Within hybrid DFT (HSE06), double perovskite AlO6Sr2Ta (111) (outermost layer a half layer of Al, subsurface SrO3, from the bulk band edges) is found to have an EA of 0.1 eV.

Within hybrid DFT (HSE06), the (110) surface of AgPdRhO4 (silver palladium rhodium oxide) in Imma (outermost layer 2 O, subsurface PdRh, from the bulk band edges) is found to have an EA of 5.1 eV.

Sn on In's site in brownmillerite Sr2In2O5 in Ima2 (site 4a at 0 0 0.49) was studied in DD-RSH-CAM, where its E(0/1+) - E_VBM equals 3.53 eV and its donor ionization energy (0/1+) equals 0.03 eV.

Within r²SCAN+rVV10 with HSE06 band edges, Li on Cd's site in HgCd2SeS2 in Cmc21 (in the growth that favours it most) (remark: further charges may be stable) is found to have a formation energy at the VBM for charge state +1 of 0.96 eV and a formation energy at the VBM for charge state -1 of 1.07 eV.

Mg vacancy in MgCd2Te3 in Cc was studied in r²SCAN+rVV10 with HSE06 band edges (remark: further charges may be stable), where its 300 K emission peak width (FWHM) for capture of a CBM electron by the -1 charge state equals 0.29 eV.

Within hybrid DFT (HSE06), the (10-1) surface of LiIO4 in P21/c (ending in half a plane of O over half a plane of O, O, O, I, 2 Li, I, O, O, 2 O, 2 O and O, from the bulk band edges) is found to have an EA of 6.1 eV.

A random alloy of Cu0.1Ag0.9InTe2 in I-42d was studied in r²SCAN+rVV10, where its volume per atom equals 33 Å3/atom.

Within r²SCAN+rVV10 with HSE06 band edges, H in an interstitial position (H_i) in BiSb3Te6 in R-3m (under the most favorable growth conditions for the defect) is found to have a formation energy at the VBM for charge state +1 of 1.41 eV and a formation energy at the VBM for charge state -1 of 2.22 eV.

Within DFT (r2SCAN), CSi7 (110) in P-43m (outermost layer a half layer of Si, subsurface Si) is found to have an outward displacement of the outermost Si atoms relative to the slab centre of -0.29 Å.

layered perovskite La2Li2O10Ti3 (101) (outermost layer Li, subsurface O, from the bulk band edges) was studied in DFT (r2SCAN), where its E_vac − E_VBM equals 6.3 eV.

Within DFT (r2SCAN), the Th-Ag-In compound ThAgIn in P6_3/mmc is found to have a formation energy per atom of -0.3 eV atom⁻¹.

Within DFT (r2SCAN), the (0001) surface of Nb-Pt-Ga compound Nb2PtGa3 in P6_3/mmc (outermost layer a half layer of Ga, subsurface Nb) is found to have a specific surface energy of 2.0 J m⁻².

Within hybrid DFT (HSE06), F5K2Sb (130) in Cmcm (outermost layer 2 F, subsurface KSb, from the bulk band edges) is found to have an E_vac − E_VBM of 6.9 eV.

The (001) surface of TeO3 in C2/m (ending in 3 O over 2 Te, from the bulk band edges) was studied in hybrid DFT (HSE06), where its E_vac − E_VBM equals 10.4 eV.

Within r²SCAN with HSE06 band edges, substitutional N on the O site (N_O) in Li5TaO5 (lithium tantalum oxide) in C2/m (Wyckoff position 2d (0, 0.5, 0.5)) is found to have a number of unpaired electrons in the +1 charge state of 2, a number of unpaired electrons in the 0 charge state of 1 and a number of unpaired electrons in the -1 charge state of 0.00.

A dilute As solute in Ti3P-type Nb3Si in P42/n was studied in DFT (r2SCAN) (remark: it replaces Si), where its enthalpy of solution at saturation equals -0.17 eV and its solute relaxation volume equals 1.4 Å³ per solute atom.